[ωB97M-V/SMD//B3LYP-D4] intermediate in the aqueous cleavage of the Si-Br bond of SiH2(SiH3)-Br (a cluster model of silicon after a halogen's etch) by F⁻, 3 further explicit waters, etchant at 1 mol/L, associative path; at this point: adduct: Si-Br Wiberg bond order (bond to the leaving group) = 0.26, IAO-derived charge of the silicon center = 0.81 e, IAO charge on the leaving Br = -0.78 e, new-bond Si–F Wiberg index = 0.49